Sn₂GeSiO₈ (space group C2/m, no. 12) by RPBE → calculated energy gap 0.9 eV